First-principles data

1. orthorhombic Ti₂AlLiO₆ (Pmm2): LAK (remark: doubtful: the cells may differ in a second way, such as a distortion that only some of them made, so their differences needn't come from the stated change) reciprocal of the direction-averaged inverse hole effective mass 3.521 m₀
2. Cs3Rb2Br2I3 (I4/mmm), +0.8% uniaxial strain along [001]: PBE reciprocal of the direction-averaged inverse hole effective mass 1.157 m₀, E_strain 0.300 meV per atom, uniaxial stress (tension positive) 0.232 GPa
3. Nb2S3Se (P3m1): vdW-DF-C09 formation energy per atom -1.30 eV/atom
4. tetragonal SnZrBa₂O₆ (P4/mmm): r2SCAN (remark: doubtful: it includes the strain energy of another functional's geometry) formation energy per atom -3.06 eV/atom